At the DFT (r2SCAN) level, Mn3Al5 (I4/mmm) shows an elastic shear modulus of 86 GPa and a Young's modulus (Y) of 200 GPa.

According to r²SCAN+rVV10, Na2InCl5 (Cmcm) has an elastic shear modulus of 6 GPa and a Young's modulus (Y) of 15 GPa.

According to DFT (r2SCAN), K3Cu3P2 (R-3m) has an elastic shear modulus of 14 GPa and a Young's modulus (Y) of 36 GPa.

At the DFT (r2SCAN) level, Ba3Si2As4 (C2/c) shows an elastic shear modulus of 25 GPa and a Young's modulus (Y) of 62 GPa.

According to r²SCAN+rVV10, Ba2(O2)F2 (C2/m) has an elastic shear modulus of 31 GPa and a Young's modulus (Y) of 81 GPa.

According to r²SCAN+rVV10, CaSb2Te4 (P-1) has an elastic shear modulus of 17 GPa and a Young's modulus (Y) of 43 GPa.

At the r²SCAN+rVV10 level, lutetium metaphosphate (Cc) shows an elastic shear modulus of 30 GPa and a Young's modulus (Y) of 72 GPa.

According to DFT (r2SCAN), Ir3Si (I4/mcm) has an elastic shear modulus of 121 GPa and a Young's modulus (Y) of 324 GPa.

At the r²SCAN+rVV10 level, FeVTe3 (P21/m) shows an elastic shear modulus of 18 GPa and a Young's modulus (Y) of 44 GPa.

According to r²SCAN+rVV10, CsSmMnSe3 (Cmcm) has an elastic shear modulus of 17 GPa and a Young's modulus (Y) of 43 GPa.

According to DFT (r2SCAN), TiMn (Pm-3m) has an elastic shear modulus of 55 GPa and a Young's modulus (Y) of 136 GPa.

According to DFT (r2SCAN), Ti3Ta2C5 (C2/m) has an elastic shear modulus of 222 GPa and a Young's modulus (Y) of 530 GPa.

At the DFT (r2SCAN) level, V2PdC (P63/mmc) shows an elastic shear modulus of 99 GPa and a Young's modulus (Y) of 259 GPa.

At the DFT (r2SCAN) level, YFeAl (Imma) shows an elastic shear modulus of 54.1 GPa and a Young's modulus (Y) of 133 GPa.

According to DFT (r2SCAN), Pa3Ge (Pm-3m) has an elastic shear modulus of 59 GPa and a Young's modulus (Y) of 152 GPa.

At the DFT (r2SCAN) level, thiospinel CuTi2S4 shows an elastic shear modulus of 41 GPa and a Young's modulus (Y) of 108 GPa.